monoclinic Ta<sub>3</sub>Ge<sub>5</sub>As [#5] / GGA-PBEsol / average bond length from Ge to its 10 closest atoms 2.780 Å / average bond length from As to its 10 closest atoms 2.782 Å